Computed values

compound, space group, system, expt., method, remark, γ_surf [J m⁻²]
ω-Zr, P6/mmm, "(0001) surface, 11.4 Å film", "Zr (α (hcp), P63/mmc): mean surface energy = 1.9 J/m²", AM05, doubtful: it includes the strain energy of another functional's geometry, 2.32
rock-salt magnesium sulphide, -, "(110)-oriented surface, 9.2 Å film", -, GGA-PBEsol, -, 1.05
CoNiAl2, P2_1, "(100)-oriented surface, 9.1 Å film", -, r2SCAN meta-GGA, doubtful: it includes the strain energy of another functional's geometry, 2.00
TaNb2N3, P-6m2, "(11-20)-oriented surface, 5.9 Å film", -, r2SCAN meta-GGA, -, 3.21
PaSO, F-43m, "(110)-oriented surface, 8.4 Å film", -, r2SCAN meta-GGA, -, -0.76
L12 ScPd3, Pm-3m, "(111)-oriented surface, 6.8 Å film", -, GGA-PBE, doubtful: it includes the strain energy of another functional's geometry, 1.50
delta-titanium mononitride, -, "(001)-oriented surface, 12.6 Å film", -, GGA-PBE, doubtful: it includes the strain energy of another functional's geometry, 1.13
C49-titanium disilicide, -, "(001)-oriented surface, 7.1 Å film", -, DFT-LDA, doubtful: it includes the strain energy of another functional's geometry, 2.00
CoAg, R-3m, "(10-10)-oriented surface, 5.4 Å film", -, BLYP, doubtful: it includes the strain energy of another functional's geometry, 0.70
Sr2CuO3 (distrontium cuprate), Immm, "(001)-oriented surface, 12.7 Å film", -, PBE+D3, -, 0.83
TiCoSi, Pnma, "(100)-oriented surface, 12.2 Å film", -, GGA-PBE, -, 2.65
Ni3Bi4, C2/m, "(001) surface, 10.9 Å film", -, MACE-MPA-0 (machine-learned potential), -, 0.27
IrGa3, P42/mnm, "(100) surface, 6.5 Å film", -, GGA-PBEsol, -, 1.63
Cd3S2Se, Imm2, "(100)-oriented surface, 8.4 Å film", -, Stillinger-Weber (force field), -, 0.87
L12 Ni3Fe, Pm-3m, "(111) surface, 8.2 Å film", -, MEAM (force field), -, 1.92
NiAl (nickel monoaluminide), R-3m, "(10-10)-oriented surface, 3.9 Å film", -, GGA-PBE, -, 1.57